Q: What does HSE06 hybrid DFT give for Zr2CaBaO6 (space group P4/mmm) (in the unit cell of BaCaTi2O6)?
A: The calculated bandgap is 5.14 eV.

Q: What does HSE06 hybrid DFT give for Cu2SrO3 (space group Cmmm) (-1.5% [001] uniaxial strain)?
A: The calculated bandgap is 0.00 eV.

Q: What does GW (G₀W₀@r2SCAN) give for In4Au3AgO8 (space group R-3m)?
A: The calculated bandgap is 1.44 eV.

Q: What does HSE06 hybrid DFT give for ordered Ge0.8Sn0.2O (space group I4)?
A: The calculated bandgap is 1.36 eV.